Simulation summary

WIrO4 (Cmmm), uniaxial [010] strain of -2.4%; PW91; computed band gap E_g 0.00 eV